{"compound": "cubic SnBaF6", "space_group": "No. 225", "system": "-0.8% (001) biaxial strain", "method": "HSE", "calculated minimum direct band gap [eV]": 8.231, "energy relative to the unstrained structure [meV atom⁻¹]": 1.124, "⟨σ_∥⟩ (tension positive) [GPa]": -0.977}
{"compound": "trigonal Hf2NaN3", "space_group": "No. 164", "method": "GW (G₀W₀@PBE)", "calculated minimum direct band gap [eV]": 3.548}
{"compound": "tetragonal Lu2GeMoO8", "space_group": "No. 82", "method": "HSE", "calculated minimum direct band gap [eV]": 4.078}
{"compound": "tetragonal LuTeCl", "space_group": "No. 129", "method": "HSE03", "calculated minimum direct band gap [eV]": 1.068}